Computed values

According to HSE06+D3, C6H6INO in No. 4 (1 GPa) has a maximum distance from C to its first-shell neighbors of 1.500 Å and a volume change of -7.498 %.
At the HSE06 level, BaSrNi2Zn2Ge4 in C222 (at 8 GPa) shows a calculated E_gap of 0.00 eV.
According to LAK, Ca3 O6 Se1 in No. 148 has a heat of formation of -2.40 eV per atom.
At the PBE0 level, Br1 Cl3 Ga1 Na1 in No. 8 (-2.4% strain applied along the [010] axis) shows a calculated E_gap of 6.06 eV.
According to HSE06, Li2InGaSe2Te2 in Fmm2 has a calculated E_gap of 1.28 eV.
At the LDA level, Al4 Fe1 Sc2 Sn2 in No. 139 shows a density of states N(E) averaged over approximately EF ± 0.2 eV of 0.335 states/eV per atom.
According to SCAN, Co1 In5 Y1 in No. 123 (+2.4% strain applied along the [001] axis) has a density of states N(E) averaged over approximately EF ± 0.2 eV of 0.344 states/eV per atom.
At the HSE06 level, Ca1 Co2 Ge2 in No. 139 (remark: doubtful: it includes the strain energy of another functional's geometry) shows a heat of formation of -0.25 eV per atom.